Simulation summary

formula; symmetry; system; method; remark; A_iso(¹³C) [MHz]; anisotropic ¹³C HFC A_aniso (A∥ = A_iso + 2A_aniso) [MHz]
4H-SiC; P63mc; Be on Si's site next to Ge on Si's site, 4H polytype, charge -1, spin 1/2, on the hexagonal site of Si and the hexagonal site of Si, about C1 symmetry, nucleus: C with 3 Si at 1.85 to 1.86 Å, with the most spin; r2SCAN on HSE06 geometries; in a test radical the isotropic part was over 25% off the all-electron value; 107; 50.0